Calculated properties

K3NaCe3S8 (R-3m, no. 166)
functional: r2SCAN+rVV10 shifted to the HSE06 gap
refractive index at long wavelengths: 2.32
electronic permittivity: 5.38
refractive index at 589 nm: 2.85
birefringence at long wavelengths: 0.272
birefringence at 589 nm: 0.668
onset of direct absorption at 1 per μm: 2.06 eV